Task: estimate the HSE06-D3(BJ)//r2SCAN+rVV10 result for the etch step (*Ge)2(*SiH)GeH + Cl2(g) → (*Ge)2GeHCl + *SiHCl (Cl2 breaking the Ge-Si dimer bond) on H-terminated Si₀.₅Ge₀.₅(100)-(2×1) surface with one H per dimer atom (lateral cell area of 1.22 nm²) (remark: not checked against measurements; one random arrangement of the alloy).
Answer: adsorption energy before reaction (negative if bound) -0.24 eV and reaction energy (from the separated reactants to the product) -3.27 eV

Q: What does r2SCAN+rVV10 give for polar orthorhombic (Pca21) HfO2 with Lu on 3.12% of the cation sites and Ta on 3.12% of the cation sites (stress-free, one quasi-random Hf30LuTaO64 cell, uniform polarization reversal through the tetragonal structure) (remark: not checked against measurements)?
A: The switching barrier is 81.6 meV per formula unit, the energy of the reversed state relative to the start, with the dopants left in place is -1.1 meV per formula unit and the spontaneous polarization (half the charge switched along c) is 53.9 μC/cm².

Q: What does r2SCAN meta-GGA give for a free-standing 0.61 nm diameter [110] nanowire of Al3Ti in I4/mmm (D022 structure, 10 atoms per repeat, as Al7Ti3) (remark: not checked against measurements; magnetic here, unlike the bulk, perhaps spuriously)?
A: The excess energy over the bulk crystal (0 K, surplus atoms referred to Ti metal) is 1.298 eV/atom and the excess energy per nominal surface area (0 K, surplus atoms referred to Ti metal) is 2.02 J/m².

Task: estimate the PBE0-D3(BJ)//ωB97X-D3(BJ) result for the gas-phase dissociative ionization e⁻ + SiHClBrI → SiHClBr⁺ + I + 2 e⁻ (remark: not checked against measurements).
Answer: thermochemical threshold energy at 0 K 10.87 eV

Q: What does r2SCAN+rVV10 give for α-In₂Se₃-like monolayer In₂S₃ (in a form with sixfold metals and the middle anion moved along a lattice vector, on the polar form's lattice) (remark: not checked against measurements)?
A: The energy relative to the polar form is -25.47 meV per 5-atom cell.

Q: What does B2GP-PLYP-D3(BJ)//ωB97X-D3(BJ) give for the gas-phase dissociative ionization e⁻ + HfCl(NH2) → Hf(NH2)⁺ + Cl + 2 e⁻ (remark: not checked against measurements; the spin-orbit correction may lower a closed shell slightly too much)?
A: The thermochemical threshold energy at 0 K is 11.52 eV.

Task: estimate the scalar-relativistic MP2 result for an isolated pair of neutral Co and Zn atoms (lowest electronic state found, relative to the separate atoms) (remark: not checked against measurements).
Answer: interaction energy (2.2 Å apart) -0.213 eV

Q: What does DFT-LDA give for Ruddlesden-Popper-type Ba₂SnO₄ (stress-free I4/mmm structure, axes of the undistorted Ruddlesden-Popper cell, a ≤ b) (remark: the same calculation in PBEsol on the r2SCAN+rVV10 structure missed its lab check)?
A: The optical permittivity along a is 4.31, the optical permittivity along b is 4.31 and the optical permittivity along c is 4.47.

Task: estimate the r2SCAN-D4//ωB97X-D3(BJ) result for gaseous 1,4-C6H4F2 (name: 1,4-difluorobenzene) (remark: this method's mean absolute error is over its lab check's limit).
Answer: vertical ionization energy 9.08 eV

Q: What does r2SCAN meta-GGA give for interstitial molecular O₂ in amorphous In-Ga-Zn-O with In:Ga:Zn of 3:1:1 (void-adjacent site, q = 0 geometry: triplet O₂, d(O–In) = 2.59 Å, no metal bond on the second O) (remark: a learned potential made the glass; not checked against measurements, and a related check on crystals missed; one site in one model; includes a lasting rearrangement of the glass)?
A: The transition level below conduction band (0/-1) is 0.28 eV.

Q: What does transition-state theory on r2SCAN+rVV10 give for the reaction [C2H5O]* + MoO2Cl2 → Cl* + [C2H5O]MoO2Cl at a full inhibitor layer of ethanol (bound by EtOH + OH* → C2H5O* + H2O; 4.7 per nm²), less one molecule per cell, on a-Ta₂O₅ (4.7 OH/nm²) (at a gas pressure of 10 Pa, in a 1.27 nm² simulation cell) (remark: not checked against measurements; in the adsorbed product the ligand only bridges to the surface; one patch of a glass that a learned potential made; the slab has a lower form; with estimated vibrations)?
A: The Arrhenius activation energy of desorption of the gaseous product (400 °C) is 0.93 eV, the log10 of the prefactor of desorption of the gaseous product in s⁻¹ (400 °C) is 20.0 and the log10 of the rate constant of desorption of the gaseous product in s⁻¹ (400 °C) is 13.1.

Task: estimate the optB88-vdW//rev-vdW-DF2 result for MoOCl3 adsorbed on Si-terminated tetragonal MoSi2(112) precovered with 12.1 O per nm² (1.24 nm² cell) (remark: the same calculation in rev-vdW-DF2 missed its lab check on clean surfaces; the surface itself rearranges; it may split as it lands; the layer has a lower arrangement that the search missed; may include a further rebuilding of the surface).
Answer: adsorption energy (negative if bound) -0.81 eV